Task: estimate the EAM (force field) result for a Cu1 Ni1(001) slab (C2/m, #12) (4.2 Å slab).
Answer: surface energy 2.76 J/m²

Task: estimate the PBEsol result for a rocksalt potassium fluoride(001) slab (16.0 Å slab).
Answer: surface energy 0.19 J/m²

Q: What does MACE-MPA-0 (machine-learned potential) give for a zincblende indium(III) antimonide(110) slab (F-43m, #216) (4.7 Å slab)?
A: The surface energy is 0.33 J/m².

Task: estimate the PET-MAD-S 1.6 (machine-learned potential) result for an ordered Mg₀.₂₅Zn₀.₇₅O(010) slab (Cm, #8) (4.9 Å slab).
Answer: surface energy 1.30 J/m²

Q: What does PBE give for a magnesium antimonate(100) slab (P4₂/mnm, #136) (9.4 Å slab) (remark: doubtful: it includes the strain energy of another functional's geometry)?
A: The surface energy is 1.12 J/m².

Q: What does LDA give for a C1 N1 Ti1 W1(11-20) slab (P3m1, #156) (8.6 Å slab)?
A: The surface energy is 3.59 J/m².

Q: What does PBEsol give for an orthorhombic KO₄Cl(001) slab (10.9 Å slab)?
A: The surface energy is 0.11 J/m².

Task: estimate the CHGNet 0.3.0 (machine-learned potential) result for a beta-gallium(III) oxide(100) slab (C2/m, #12) (17.9 Å slab).
Answer: surface energy 0.26 J/m²

Q: What does PET-OMat-S (machine-learned potential) give for the (11-20) surface of Cd2SeTe (R3m) (6.7 Å film)?
A: The surface energy is 0.23 J/m².

Measurements on Ag (Fm-3m) find a mean surface energy of 1.13 J/m² (solid-vapor).
Task: estimate the vdW-DF-cx result for an elemental silver(0001) slab (R-3m, #166) (7.1 Å slab) (remark: doubtful: it includes the strain energy of another functional's geometry).
Answer: surface energy 1.13 J/m²

Task: estimate the PBE result for an Au1 Cu2 Sn1(010) slab (Cmcm, #63) (9.6 Å slab) (remark: doubtful: it includes the strain energy of another functional's geometry).
Answer: surface energy 0.60 J/m²

Q: What does LDA give for a rubidium bromide(110) slab (Pm-3m, #221) (22.4 Å slab)?
A: The surface energy is 0.24 J/m².